Simulation summary

Crystal & Symmetry & System & Functional & Remark & Result & experimental value \\
\hline
strontium beryllium phosphide (SrBe2P2) & I4/mmm, tetragonal & - & r2SCAN meta-GGA & - & directional harmonic mean hole mass ⟨1/m_h*⟩⁻¹ 0.250 m0 & - \\
BGa3P4 & P-4m2, tetragonal & - & r2SCAN meta-GGA & without LO-TO splitting & maximum zone-center phonon frequency (no LO-TO splitting) 645 cm-1 & - \\
intermetallic W7Cu & C2/m, monoclinic & - & HSE06 hybrid DFT & - & mean atomic volume 15.5 Å^3/atom & - \\
β-N4Si3 & - & [0001] axis strained by +2%, remaining dimensions unchanged & HSE06 hybrid DFT & - & calculated band gap E_g 5.37 eV & unstrained N4Si3 (amorphous): band gap = 5.0 eV (stoichiometric) \\
intermetallic Y2La4Pd3Pt3 & I4/mmm, tetragonal & cell parameters taken from Ca2La4Pd3Pt3 & r2SCAN meta-GGA & - & average nearest-neighbor distance ⟨d_NN⟩ 3.088 angstrom; mean bond length between the Y site and its 14 nearest neighbours 3.267 angstrom & - \\
half-Heusler CoGeV & - & - & PET-OMat-S (machine-learned potential) & - & v_L (polycrystal) 6.036 km/s; polycrystalline transverse sound velocity 3.212 km/s; elastic-constant Debye temperature T_D 443.6 K & - \\
intermetallic VRu2Zn & P4/mmm, tetragonal & - & vdW-DF-cx & - & mean atomic volume 13.2 Å^3/atom & - \\
AuBa4C2LiO10 & I-42m, tetragonal & - & r2SCAN meta-GGA & - & calculated density 5.950 g/cm³; average nearest-neighbor distance ⟨d_NN⟩ 1.856 angstrom; unit cell dimension a 5.838 angstrom; unit-cell edge length c 15.35 angstrom; mean bond length between the Au site and its 4 nearest neighbours 2.002 angstrom & - \\
zirconium cobalt silicide (Zr2CoSi2) & Immm, orthorhombic & cell parameters taken from Zr2PdSi2 & DFT-LDA & - & calculated band gap E_g 0.00 eV & - \\
CdGeO4SnZn & Pm, monoclinic & - & SCAN+rVV10 & - & mean atomic volume 14.0 Å^3/atom & - \\
intermetallic SrPtPdZn & R3m, rhombohedral & - & HISS+SOC & - & mean atomic volume 21.9 Å^3/atom & - \\
intermetallic NiAuAg2 & R3m, rhombohedral & - & GGA-PBEsol & - & E_f 0.12 eV atom⁻¹ & - \\
ordered W0.75Mo0.25C & P-6m2, hexagonal & - & HISS & - & mean density of states in a window of roughly ±0.2 eV centred on E_F 0.092 states/eV per atom & - \\
intermetallic NbAgCo4 & F-43m, cubic & - & HSE06 hybrid DFT & doubtful & net spin moment 1.00 Bohr magnetons per atom & - \\
intermetallic Sc2AuGa3 & P3m1, trigonal & - & PET-OMat-S (machine-learned potential) & without LO-TO splitting & maximum zone-center phonon frequency (no LO-TO splitting) 240 cm-1 & - \\
Br2Cl4Cs2Si & I4/mmm, tetragonal & - & GGA-PBEsol & - & shear modulus (VRH average) 6.14 GPa; E_VRH 15.54 GPa; elastic stiffness coefficient c11 22.33 GPa; elastic stiffness coefficient c12 5.58 GPa; elastic stiffness coefficient c13 7.47 GPa & - \\
Sc5Al2N7 & R-3m & +0.5% biaxial strain in the (0001) plane & GGA-PBEsol & - & lowest zone-center optical phonon frequency (negative if imaginary) 91.61 cm-1; average κ_L at 300 K 19.15 W m-1 K-1; lattice thermal conductivity perpendicular to the c axis at 300 K 19.39 W m-1 K-1; lattice thermal conductivity in the c direction at 300 K 18.66 W m-1 K-1; average lattice thermal conductivity of the isotopically pure crystal at 300 K 19.15 W m-1 K-1 & - \\
barium calcium cadmium telluride (BaCa3CdTe5) & Cm, monoclinic & - & GGA-PBEsol & without LO-TO splitting & maximum zone-center phonon frequency (no LO-TO splitting) 196 cm-1 & - \\
CaPb2SnTe4 & P2/m & - & HSE06 hybrid DFT & - & mean atomic volume 33.6 Å^3/atom & - \\
intermetallic Hf5Au & P4/mmm, tetragonal & - & MACE-MPA-0 (machine-learned potential) & - & lowest zone-center optical phonon frequency (negative if imaginary) 52.31 cm-1 & - \\
Pd3PtPb4 & Pm & - & r2SCAN meta-GGA & - & lowest zone-center optical phonon frequency (negative if imaginary) 41.63 cm-1 & - \\
scandium zirconium gallium nitride (Sc2ZrGaN) & P4/mmm, tetragonal & - & r2SCAN+D3(BJ)-ATM & - & E_f -1.24 eV atom⁻¹ & - \\
intermetallic TiIrCo2 & P4/mmm, tetragonal & cell parameters taken from TiIrPt2 & r2SCAN meta-GGA & doubtful & net spin moment 0.73 Bohr magnetons per atom & - \\
beryllium zinc sulfide (BeZn2S3) & Imm2, orthorhombic & pressurized to 3 GPa & r2SCAN meta-GGA & - & distance from beryllium to the furthest atom in its first coordination sphere 2.142 angstrom; volumetric change -3.279 % & - \\